Computed values

At the AM05 level, CoMnVS4 in Cm (up-up-down spin configuration) shows a largest spin moment on one atom of 1.283 μB.
According to r2SCAN+D3(BJ), SnMoS3Se in C2/m has a density of states within about 0.4 eV of the Fermi level of 0.407 states/eV per atom.
At the PET-OMAD-S (machine-learned potential) level, ordered Mg0.4Cd0.6S in I-4m2 shows a volume of 23.8 Å³/atom.
According to LDA, NaNbO3 in P4mm (+1.8% shear strain between [001] and [110]) has an electron effective mass of 0.42 m_e.
According to AM05, Co5Ag3 in P3m1 (ferromagnetically ordered) (remark: doubtful: it includes the strain energy of another functional's geometry) has a formation energy of 0.30 eV/atom.
At the PBEsol level, Sn4Pb2STe5 in P3m1 (+1.5% uniaxial strain along [11-20]) (remark: doubtful: the gap is so narrow that the bands may be crossed or inverted) shows a calculated smallest direct gap of 0.150 eV.
At the PBEsol level, UFe2Si2 in I4/mmm ((001) plane strained biaxially by +1.5%) shows a magnetic moment of 0.09 μB/atom.
According to HSE06, ordered Zn0.5Hg0.5GeP1.5As0.5 in P1 has a calculated band gap of 1.37 eV.